| crystal | space group | system | method | charge-state transition level (1+/1-) referenced to the VBM [eV] | charge-state transition level (1+/1-) under the CBM [eV] |
|---|---|---|---|---|---|
| Sr2(CN2)Cl2 | C2/m | La on Sr's site | r2SCAN with HSE06 band edges | 4.42 | 1.05 |